Q: What does ωB97M-V//ωB97X-D3(BJ) give for the gas-phase dissociation BCl2(NEt2)⁺ → BCl2⁺ + NEt2 (remark: not checked against measurements)?
A: The dissociation energy at 0 K is 3.73 eV.

Q: What does ωB97M-V//ωB97X-D3(BJ) give for the gas-phase dissociation ZrF4(AsH3)⁺ (in loosely held pieces) → ZrF3(AsH3) + F⁺ (remark: not checked against measurements)?
A: The dissociation energy at 0 K is 14.62 eV.

Task: estimate the ωB97M-V//ωB97X-D3(BJ) result for the gas-phase dissociation ScF2⁺ → ScF + F⁺ (remark: not checked against measurements; spin-contaminated).
Answer: dissociation energy at 0 K 16.82 eV

Task: estimate the ωB97M-V//ωB97X-D3(BJ) result for the neutral loss of H from rearranged gaseous CrH₂⁺ yielding the fragment ion CrH⁺ (remark: not checked against measurements).
Answer: dissociation energy at 0 K 3.26 eV

Task: estimate the ωB97M-V//ωB97X-D3(BJ) result for removal of one neutral fluorine atom from CF₃OH⁺ in vacuum to leave CF₂OH⁺ (parent molecule: trifluoromethanol) (remark: not checked against measurements).
Answer: dissociation energy at 0 K 0.36 eV

Q: What does ωB97M-V//ωB97X-D3(BJ) give for the gas-phase dissociation MoS2⁻ → MoS + S⁻ (remark: not checked against measurements)?
A: The dissociation energy at 0 K is 5.03 eV.

Task: estimate the ωB97M-V//ωB97X-D3(BJ) result for the gas-phase dissociation WEtF5⁻ → WF5⁻ + C2H5 (remark: not checked against measurements).
Answer: dissociation energy at 0 K 2.40 eV

Task: estimate the ωB97M-V//ωB97X-D3(BJ) result for the N(OH) + O⁺ dissociation channel of isolated HONO⁺ (parent molecule: nitrous acid) (remark: not checked against measurements).
Answer: dissociation energy at 0 K 8.45 eV